Simulation summary

When a hexagonal MgTe(11-20)/kesterite Cu₂ZnSnS₄(001) stack is calculated with r²SCAN+rVV10, the W_sep is 0.695 J m⁻², the minimum atom–atom distance between film and substrate is 2.38 Å and the dipole-induced potential shift at the interface is 1.22 eV.
We ran r²SCAN+rVV10 on a cubic BaNbO₃(100)/cubic VN(100) stack and found that its W_sep is 2.88 J m⁻², its minimum atom–atom distance between film and substrate is 2.09 Å and its work function difference (BaNbO₃ minus VN) is -1.29 eV.
When Pnma Sr3SiO(010) on F-43m SiC(100) is calculated with r²SCAN+rVV10, the W_sep is 2.73 J m⁻², the minimum atom–atom distance between film and substrate is 1.63 Å and the dipole-induced potential shift at the interface is -2.26 eV.
When a tetragonal AlGaAs₂(100) [zincblende (110)]/orthorhombic BaTiO₃(010) stack is calculated with r²SCAN+rVV10, the W_sep is 1.65 J m⁻², the minimum atom–atom distance between film and substrate is 1.81 Å and the dipole-induced potential shift at the interface is 1.82 eV.
We ran r²SCAN+rVV10 on a spinel Mg₂GeO₄(111)/columbite CaNb₂O₆(100) stack and found that its W_sep is 2.60 J m⁻², its minimum atom–atom distance between film and substrate is 2.00 Å and its dipole-induced potential shift at the interface is 3.15 eV.
When a cubic La₂O₃(110)/cubic GaP(110) stack is calculated with r²SCAN+rVV10, the W_sep is 1.41 J m⁻², the minimum atom–atom distance between film and substrate is 1.91 Å and the dipole-induced potential shift at the interface is -3.30 eV.
We ran r²SCAN+rVV10 on Fm-3m YSe(100) on Fm-3m SrO(100) (remark: this method failed a lab check: work of separation) and found that its W_sep is 0.595 J m⁻².
We ran r²SCAN+rVV10 on Fm-3m LaH2(111) on Pmmn Ag3Sn(100) and found that its W_sep is 1.53 J m⁻², its minimum atom–atom distance between film and substrate is 2.12 Å and its work function difference (LaH₂ minus Ag₃Sn) is -1.98 eV.
When P6/mmm NdGa2(0001) on R-3m Bi2GeTe4(0001) is calculated with r²SCAN+rVV10 (remark: this method failed a lab check: work of separation), the W_sep is 1.90 J m⁻².
We ran r²SCAN+rVV10 on a tetragonal Pd₄S(100)/fcc Cu(100) stack, fit 3 and found that its W_sep is 3.29 J m⁻², its minimum atom–atom distance between film and substrate is 2.41 Å and its work function difference (Pd₄S minus Cu) is 0.428 eV.
When a cubic Ge(100)/tetragonal ZrO₂(001) stack is calculated with r²SCAN+rVV10, the W_sep is 0.930 J m⁻², the minimum atom–atom distance between film and substrate is 1.92 Å and the dipole-induced potential shift at the interface is 0.306 eV.
We ran r²SCAN+rVV10 on a monoclinic HfSe₃(101)/cubic AlAs(110) stack, fit 2 and found that its W_sep is 0.446 J m⁻², its minimum atom–atom distance between film and substrate is 2.46 Å and its dipole-induced potential shift at the interface is 0.452 eV.
When an α-Al(111)/L12 VIr₃(111) stack is calculated with r²SCAN+rVV10, the W_sep is 5.06 J m⁻², the minimum atom–atom distance between film and substrate is 2.56 Å and the work function difference (Al minus VIr₃) is -1.36 eV.
When a tetragonal WB(001)/rhombohedral HgIn(10-14) stack, fit 2 is calculated with r²SCAN+rVV10, the W_sep is 1.80 J m⁻², the minimum atom–atom distance between film and substrate is 2.54 Å and the work function difference (WB minus HgIn) is 0.503 eV.
We ran r²SCAN+rVV10 on a rhombohedral RbTbSe₂(0001)/cubic SrF₂(111) stack and found that its W_sep is 0.214 J m⁻², its minimum atom–atom distance between film and substrate is 3.06 Å and its dipole-induced potential shift at the interface is -0.464 eV.
When a cubic Fe(100)/orthorhombic perovskite SrRuO₃(010) stack is calculated with r²SCAN+rVV10, the W_sep is 4.33 J m⁻², the minimum atom–atom distance between film and substrate is 1.91 Å and the work function difference (Fe minus SrRuO₃) is -0.856 eV.